Calculated properties

Q: What does PBEsol give for CsCaBiBr6 [P312]?
A: The V/N is 41.8 Å^3/atom.

Q: What does PBEsol give for CoBa2SeO6 [Fm-3m, #225]?
A: The V/N is 12.6 Å^3/atom.